Calculated properties

| formula | system | theory | remark | log10 of the first-order rate constant for reaction of the adsorbed species, in s⁻¹, at 250 °C |
|---|---|---|---|---|
| amorphous HfO2 with 6.7 OH per nm² | reaction C3H9Si* + H2O → C3H10OSi + H* at a full inhibitor layer of chlorotrimethylsilane (bound by SiMe3Cl + H* → SiC3H9* + HCl; 2.5 per nm²), 1.19 nm² cell, gas at 10 Pa | transition-state theory on ωB97M-V//r²SCAN+rVV10 | r2SCAN+rVV10 missed its lab check on layers' densities and losses; one patch of a glass that a learned potential made; with estimated vibrations | -8.0 |
| non-crystalline Al₂O₃ with 7.2 surface OH groups per square nanometer | reaction Mo(CO)6 → Mo(CO)5* + CO at a full inhibitor layer of ethanol (bound by EtOH + OH* → C2H5O* + H2O; 5.4 per nm²), less one molecule per cell,, lateral cell area 1.11 nm², under 10 Pa of gas | transition-state theory on HSE06-D3(BJ)//r²SCAN+rVV10 | not checked against measurements; an unconfirmed saddle; one patch of a glass that a learned potential made; the slab has a lower form; with estimated vibrations | -20.2 |
| non-crystalline SiO₂ with 4.1 surface OH groups per square nanometer | reaction [C2H3O2]* + Ta(NMe2)5 → NMe2* + [C2H3O2]Ta(NMe2)4 (Ta(NMe2)5 = pentakis(dimethylamido)tantalum) at a full inhibitor layer of acetic acid (bound by AcOH + OH* → C2H3O2* + H2O; 3.4 per nm²), lateral cell area 1.45 nm², under 10 Pa of gas | transition-state theory on rev-vdW-DF2//r²SCAN+rVV10 | not checked against measurements; from a constrained structure, not a true saddle; one patch of a glass that a learned potential made; the slab has a lower form; with estimated vibrations | -8.9 |
| clean Ru(0001) surface | reaction HfCl4 → HfCl3* + Cl* at a full inhibitor layer of acetic acid (bound by AcOH → C2H3O2* + ½ H2; 7.6 per nm²), less one molecule per cell,, lateral cell area 1.57 nm², under 10 Pa of gas | transition-state theory on optB88-vdW//r²SCAN+rVV10 | not checked against measurements; the inhibitors move aside, over an unknown barrier; with estimated vibrations | 4.2 |
| a-Si₃N₄ surface bearing 4.3 NH₂ groups and 4.3 NH groups per nm² | reaction N-H* + HfCp2Cl2 → N-Hf(C5H5)Cl2* + CpH (HfCp2Cl2 = dichlorobis(cyclopentadienyl)hafnium), lateral cell area 1.16 nm², under 10 Pa of gas | transition-state theory on optB88-vdW//r²SCAN+rVV10 | r2SCAN+rVV10 missed its lab check on sticking probabilities; a higher saddle may lie on the way; its edge-sharing tetrahedra may be unusually reactive; one patch of a glass that a learned potential made; the adsorbed and transition states count from slightly different forms of the surface; the slab has a lower form; with estimated vibrations | -3.4 |
| clean W(110) surface | reaction Ta(NtBu)(NMe2)3 → Ta(NtBu)(NMe2)2* + NMe2* (Ta(NtBu)(NMe2)3 = (tert-butylimido)tris(dimethylamido)tantalum) at a full inhibitor layer of aniline (bound by aniline → C6H6N* + ½ H2; 2.0 per nm²), lateral cell area 1.48 nm², under 10 Pa of gas | transition-state theory on rev-vdW-DF2//r²SCAN+rVV10 | not checked against measurements; with estimated vibrations | 3.4 |